Computed values

r2SCAN run on AlBO3 in C2/c, no. 15 finished: formation energy = -2.91 eV/atom
r2SCAN run on Y3N in P6322 finished: volume = 23.8 Å³/atom
r2SCAN+rVV10 run on In2SnO2 in P-3, no. 147 finished: volume = 17.5 Å³/atom
r2SCAN+rVV10 run on NiRh2Sb3 in Pnma, no. 62 finished: net magnetic moment = 0.00 μB/atom
r2SCAN run on MoRh2Cu in P63/mmc, no. 194 finished: formation energy = -0.04 eV/atom
r2SCAN+rVV10 run on C5H4 in P21/m, no. 11 finished: shear modulus = 32 GPa, Young's modulus = 81 GPa
r2SCAN run on CsTaS4 in Cm, no. 8 finished: density = 3.08 g/cm³, energy above competing phases = 57 meV/atom, cohesive energy = 4.50 eV/atom
r2SCAN+DMFT at 600 K with a fixed double counting run on Zr2Nb4Mn12Ga9C9 in C2/m, no. 12, double counting: fixed, bands: r2scan, kelvin: 600 finished: magnetic ions' share of the states at the poorer edge of the gap by DMFT, taken as 0 if there is no gap or a wide band sets it = 0.00 %
r2SCAN run on Mn3O2S in C2/m, no. 12 finished: largest atomic moment = 4.08 μB, magnetisation = 0.00 T, lead of parallel spins over the best other order = -215.5 meV per magnetic atom
r2SCAN run on NaAgF2 in P63/mmc, (11-21) surface finished: surface energy = 0.56 J/m2
r2SCAN+rVV10 run on BiSb2Se5 in P63/mmc, no. 194 finished: net magnetic moment = 0.00 μB/atom
r2SCAN run on Th2Fe3Pd15 in P4/mmm, no. 123 finished: largest atomic moment = 3.69 μB, magnetisation = 0.00 T, size of the spin polarisation at Fermi level = 0.00 %, lead of parallel spins over the best other order = -10 meV per magnetic atom